Simulation summary

* CaY2Te7 in Cmmm: r2SCAN+rVV10, from the optical spectrum Drude plasma energy ħω_p 5.25 eV
* PdCd in P4/mmm: r2SCAN, from the optical spectrum Drude plasma energy ħω_p 7.18 eV
* pyrite-type AuSb2: r2SCAN, from the optical spectrum Drude plasma energy ħω_p 4.87 eV
* SrAu2Al2 in P4/nmm: r2SCAN, from the optical spectrum Drude plasma energy ħω_p 4.98 eV
* LiMgCd in #62: r2SCAN, from the optical spectrum Drude plasma energy ħω_p 6.16 eV
* Ta22Cd5C22 in #139: r2SCAN, from the optical spectrum Drude plasma energy ħω_p 6.22 eV
* Y5Se7 in #12: r2SCAN, from the optical spectrum Drude plasma energy ħω_p 2.02 eV
* NaLi5Sn2 in I-42d: r2SCAN, from the optical spectrum Drude plasma energy ħω_p 3.85 eV
* Hf2In3CCl2 in #164, wavelength: 633, thickness: 10: r2SCAN+rVV10, from the optical spectrum Drude plasma energy ħω_p 5.04 eV
* ZrOsP in #62: r2SCAN, from the optical spectrum Drude plasma energy ħω_p 3.00 eV
* half-Heusler MgPtSb in #216: r2SCAN, from the optical spectrum Drude plasma energy ħω_p 6.26 eV
* MgPdPt3In3 in R-3m, wavelength: 633, thickness: 10: PBEsol, from the optical spectrum Drude plasma energy ħω_p 6.81 eV
* ScTa2AlC2 in #194, wavelength: 633, thickness: 10: PBEsol, from the optical spectrum Drude plasma energy ħω_p 4.22 eV
* CaMgPd2 in #225, wavelength: 633, thickness: 10: PBEsol, from the optical spectrum Drude plasma energy ħω_p 6.43 eV
* Y2TlGe2 in #127: r2SCAN, from the optical spectrum Drude plasma energy ħω_p 3.90 eV
* SrInAl in #62, wavelength: 300, thickness: 10: PBE, from the optical spectrum Drude plasma energy ħω_p 2.86 eV
* Na6Pd2As in P-62m: r2SCAN, from the optical spectrum Drude plasma energy ħω_p 4.29 eV
* Li2Ga2Al in R-3m: r2SCAN, from the optical spectrum Drude plasma energy ħω_p 6.35 eV
* LuHBr in P4/nmm: r2SCAN+rVV10, from the optical spectrum Drude plasma energy ħω_p 2.96 eV
* BaMg2CoH8 in #164: r2SCAN+rVV10, from the optical spectrum Drude plasma energy ħω_p 2.76 eV
* BaMg2Pt2 in #139, wavelength: 633, thickness: 10: PBE, from the optical spectrum Drude plasma energy ħω_p 4.28 eV
* ZrRhSi in #62: r2SCAN, from the optical spectrum Drude plasma energy ħω_p 3.01 eV
* B2 CaCd in Pm-3m: r2SCAN, from the optical spectrum Drude plasma energy ħω_p 6.47 eV
* Hg3Ge in #166, wavelength: 633, thickness: 10: PBE, from the optical spectrum Drude plasma energy ħω_p 4.19 eV